First-principles data

When Cu on Ga's site next to Ga on As's site in zinc-blende GaAs [F-43m] is calculated with r²SCAN (remark: Cu_Ga–Ga_As(+2) can rearrange into a lower defect; Cu_Ga–Ga_As can rearrange into a lower defect), the (+2/0) CTL above the VBM is 0.12 eV. When the (001) surface of SrZr(PO$_{4}$)$_{2}$ [No. 2] (2 O termination above P) is calculated with r²SCAN, the surface energy is 0.61 J/m^2.